Calculated properties

When the Σ5 (430)/(100)[001] asymmetric tilt grain boundary in fcc Cu is calculated with r2SCAN, the nearest-neighbour Cu–Cu spacing (minimum) is 2.32 Å.